Calculated properties

PtSe2, Cl-on-Se substitution in a sheet, 7.14% Cl-doped; DFT (PBEsol); E_vac − EF: 4.5 eV
W5Mo4 in I4/mmm, (100) surface, 14.1 Å film; DFT (PBEsol); E_vac − EF: 4.2 eV
tetragonal MnRu5Al4 in P4/mmm, (110) surface plane, thickness t = 4.2 Å; DFT-LDA; E_vac − EF: 4.7 eV
MgYAl4 in Immm, (100) surface, 8.9 Å film; r2SCAN meta-GGA; E_vac − EF: 4.1 eV
Rh3Pt7, (100) film, about 14 Å thick ({110} on the underlying cubic axes); SG4; E_vac − EF: 4.8 eV
HfCoAl2, film, in (001) orientation,, slab thickness of about 13 Å, indexed in the ordered cell, Al atoms nearest the surface replaced with Ga; HSE06 hybrid DFT; E_vac − EF: 4.2 eV
Nb2Se3, ultrathin sheet; r2SCAN meta-GGA (remark: doubtful); E_vac − EF: 5.3 eV
La2Ni3Si2 in C2/m, (100) surface, 9.5 Å film; r²SCAN+rVV10; E_vac − EF: 2.5 eV
orthorhombic FeCo5Al6 in Cmmm, (010) surface plane, thickness t = 6.0 Å; HISS (remark: doubtful); E_vac − EF: 4.7 eV
D019 Ti3Sn in P6_3/mmc, (10-11) surface plane, thickness t = 10.3 Å; BLYP; E_vac − EF: 3.2 eV
tetragonal TiBi2 in I4/mcm, (101) surface plane, thickness t = 6.7 Å; HSE06 hybrid DFT; E_vac − EF: 4.2 eV
Ru4Co, film, in (0001) orientation,, approximately 11 Å thick, {111} in cubic notation, with iridium replacing the outermost ruthenium; DFT-LDA (remark: doubtful); E_vac − EF: 5.6 eV
NbPt4Pd2, (110) film, about 11 Å thick (on the ordered crystal's own axes), with Au for the outermost Pd; rVV10; E_vac − EF: 5.4 eV
Zr3Fe2Cu, (110) film, about 9 Å thick, with Ag for the outermost Cu; WC; E_vac − EF: 3.6 eV
rhombohedral Ta3In2Se6 in R32, (10-11) surface plane, thickness t = 10.1 Å; HSE06 hybrid DFT; E_vac − EF: 4.1 eV
half-Heusler ZrRuSb, (110) surface plane, thickness t = 15.5 Å; r²SCAN+SOC; E_vac − EF: 3.9 eV